DFT results

* KNa2AsS4 (space group I-42m), neutral As vacancy, 32-atom supercell, referenced to the pure elements: AM05 (remark: doubtful: it includes the strain energy of another functional's geometry) formation energy 4.4 eV
* MgPd2Ga (space group P4/mmm), neutral Ga-on-Mg antisite, 32-atom cell, from the pure elements: PET-MAD-S 1.6 (machine-learned potential) formation energy 0.4 eV
* Ti2Rh2Ni2GaAl (space group P-4m2), neutral Ga vacancy, 32-atom cell, from the pure elements: r²SCAN+SOC formation energy 2.5 eV
* L12 ZrAl3, neutral Zr vacancy, supercell of 32 atoms, under aluminum-rich conditions: HSE06 hybrid DFT (remark: doubtful: it includes the strain energy of another functional's geometry) formation energy -0.4 eV
* Mg2Rh3Ge2 (space group R-3m), neutral Mg on the Ge site, 28-atom supercell, referenced to the pure elements: DFT (PBEsol) formation energy 0.8 eV
* La2Pd3AuAs4 (space group P-4m2), neutral Au-on-Pd antisite (4-fold site), 30-atom cell, from the pure elements: MS0 (remark: doubtful: it includes the strain energy of another functional's geometry) formation energy 0.7 eV
* SnSi2Ge3 (space group P-4m2), neutral Si vacancy (site 2 of 2), 24-atom supercell, referenced to the pure elements: BLYP (remark: doubtful: it includes the strain energy of another functional's geometry) formation energy 0.5 eV
* LaScPd6 (space group P4/mmm), neutral Sc vacancy, 32-atom supercell, referenced to the pure elements: HSE06 hybrid DFT (remark: doubtful: it includes the strain energy of another functional's geometry) formation energy 5.4 eV
* Ti3Nb3Al10 (space group Cmmm), neutral Al vacancy (next to 6 Al, 2 Nb and 4 Ti), 32-atom supercell, referenced to the pure elements: HSE06 hybrid DFT (remark: doubtful: it includes the strain energy of another functional's geometry) formation energy 2.8 eV
* Pt8Ag (space group I4/mmm), neutral Pt vacancy (next to 10 Pt), supercell of 27 atoms, under platinum-rich conditions: HSE06 hybrid DFT (remark: doubtful: it includes the strain energy of another functional's geometry) formation energy 1.5 eV
* TaNi6Cu5 (space group P2/m), neutral Ta on the Cu site (next to 3 Cu, 8 Ni and 1 Ta), 24-atom supercell, referenced to the pure elements: N12 (remark: doubtful: it includes the strain energy of another functional's geometry) formation energy -0.4 eV
* PtPdSi (space group Pnma), neutral Si vacancy, 24-atom supercell, referenced to the pure elements: HSE06 hybrid DFT (remark: doubtful: it includes the strain energy of another functional's geometry) formation energy 3.1 eV
* CaAg11Zn (space group P-1), neutral Zn on the Ag site (next to 12 Ag, 1 Ca and 1 Zn), 26-atom supercell, referenced to the pure elements: DFT (PBEsol) formation energy 0.0 eV
* Sc4In3N7 (space group Immm), neutral Sc vacancy (site 2 of 2), 28-atom supercell, referenced to the pure elements: r2SCAN meta-GGA formation energy 9.6 eV
* Tl3In2I5 (space group C2/m), neutral I vacancy (next to 1 In and 5 Tl), 30-atom supercell, referenced to the pure elements: SOGGA (remark: doubtful: it includes the strain energy of another functional's geometry) formation energy 2.8 eV
* InGa6P3As4 (space group P1), neutral Ga vacancy (site 6 of 6), 28-atom cell, from the pure elements: r2SCAN meta-GGA formation energy 4.1 eV